Simulation summary

## CdPb3Se3Te [R3m, no. 160]
HSE06 results
remark: without LO-TO splitting
highest-frequency Γ mode without LO–TO splitting: 171 cm-1

## GePtTi [P-6m2, no. 187]
HSE06 results
remark: without LO-TO splitting
highest-frequency Γ mode without LO–TO splitting: 245 cm-1

## Co3Ti4W [P4/mmm, no. 123]
PBEsol results
remark: without LO-TO splitting
highest-frequency Γ mode without LO–TO splitting: 336 cm-1

## PbSiSn2 [P-6m2, no. 187], uniaxial strain ε = -3% along [0001]
HSEsol results
remark: without LO-TO splitting
highest-frequency Γ mode without LO–TO splitting: 440 cm-1

## Al4CuIr2 [R-3m, no. 166], +2.25% shear deformation between [1-100] and [11-20]
PBEsol results
remark: without LO-TO splitting
highest-frequency Γ mode without LO–TO splitting: 371 cm-1

## GeIrSi [Pmn2_1, no. 31]
PBEsol results
remark: without LO-TO splitting
highest-frequency Γ mode without LO–TO splitting: 447 cm-1

## Ga2PbSe2Sn [R3m, no. 160]
rVV10 results
remark: doubtful: the cells may differ in a second way, such as a distortion that only some of them made, so their differences needn't come from the stated change; without LO-TO splitting
highest-frequency Γ mode without LO–TO splitting: 245 cm-1

## BeCdO2 [I-42d, no. 122], P = 3 GPa
PBEsol results
remark: without LO-TO splitting
highest-frequency Γ mode without LO–TO splitting: 720 cm-1

## A15 Ti3Ir [Pm-3n]
PBEsol results
remark: without LO-TO splitting
highest-frequency Γ mode without LO–TO splitting: 325 cm-1

## Si3Sn7 [R3m, no. 160]
GFN1-xTB (tight binding) results
remark: without LO-TO splitting
highest-frequency Γ mode without LO–TO splitting: 474 cm-1

## LuN2Ti [R-3m, no. 166], using the YTiN2 cell parameters
PET-MAD-S 1.6 (machine-learned potential) results
remark: without LO-TO splitting
highest-frequency Γ mode without LO–TO splitting: 605 cm-1

## AlIrS [Pmn2_1, no. 31]
r²SCAN results
remark: without LO-TO splitting
highest-frequency Γ mode without LO–TO splitting: 446 cm-1

## Ba4Zn2SbAsBi2 [Cm], on the lattice of Sr4Zn2SbAsBi2
r²SCAN results
remark: without LO-TO splitting
highest-frequency Γ mode without LO–TO splitting: 218 cm-1

## BRu3Ta [Pm-3m, no. 221]
PBEsol results
remark: without LO-TO splitting
highest-frequency Γ mode without LO–TO splitting: 703 cm-1

## BaLa2Mg3 [P4/mmm, no. 123], uniaxial strain ε = -4.5% along [110]
r²SCAN results
remark: without LO-TO splitting
highest-frequency Γ mode without LO–TO splitting: 216 cm-1

## GaInMg3O6 [R3m, no. 160]
MACE-MPA-0 (machine-learned potential) results
remark: without LO-TO splitting
highest-frequency Γ mode without LO–TO splitting: 607 cm-1

## Hf4Pt3NiGe4 [R3m]
PET-OMat-S (machine-learned potential) results
remark: without LO-TO splitting
highest-frequency Γ mode without LO–TO splitting: 243 cm-1

## Cr7Mo [I4/mmm, no. 139], +2% biaxial strain parallel to (001), zero out-of-plane strain
r²SCAN results
remark: without LO-TO splitting
highest-frequency Γ mode without LO–TO splitting: 330 cm-1

## PbS2Sn [Pm, no. 6]
rVV10 results
remark: doubtful: the cells may differ in a second way, such as a distortion that only some of them made, so their differences needn't come from the stated change; without LO-TO splitting
highest-frequency Γ mode without LO–TO splitting: 213 cm-1

## CaRhZn2 [R3m, no. 160]
HSE06 results
remark: without LO-TO splitting
highest-frequency Γ mode without LO–TO splitting: 229 cm-1

## Al4S3Se3 [Cm, no. 8], uniaxial strain ε = -1% along [001]
HSE06+D3(BJ) results
remark: without LO-TO splitting
highest-frequency Γ mode without LO–TO splitting: 527 cm-1

## MoTaV6 [P4/mmm, no. 123]
PBEsol results
remark: without LO-TO splitting
highest-frequency Γ mode without LO–TO splitting: 272 cm-1

## Pd2InF8 [C2/m]
PBEsol results
remark: without LO-TO splitting
highest-frequency Γ mode without LO–TO splitting: 584 cm-1

## lead disulfide [Fd-3m, no. 227], using the SnS2 cell parameters
r²SCAN results
remark: without LO-TO splitting
highest-frequency Γ mode without LO–TO splitting: 293 cm-1